DFT results

We ran HSE06 on the Ti-Zn pair (Ti(In)–Zn(In)) in bixbyite In2O3 (charge +1, spin 1/2, on the In site with 6 O at a mean 2.19 Å and the In site with 6 O at a mean 2.19 Å, about C1 symmetry, nucleus: In with 6 O at 2.15 to 2.19 Å, 2.16 Å from the atom with the most spin) (remark: a lower, rearranged state exists; the isotropic part lacks core polarization) and found that its indium-115 isotropic HFC constant is -119 MHz and its anisotropic ¹¹⁵In hyperfine interaction constant b (A∥ = a + 2b) is -3.29 MHz.

We ran RPBE ΔSCF on r2SCAN+rVV10 geometries on a surface Ta atom (bonded to 5 N, and to C of the adsorbate; 0.5 Å below the adsorbate-free surface's top heavy atom) beside intact adsorbed acetone on clean, distorted cubic TaN(100) surface (coverage 0.65 per nm²) (remark: its lab check passed, but had no case like this; the thin slab distorts; the surface is metastable, as it has a lower form; the slab is probably too thin, so it may be 0.4 eV off) and found that its Ta 4f7/2 core-level shift with respect to the substrate line is -0.50 eV.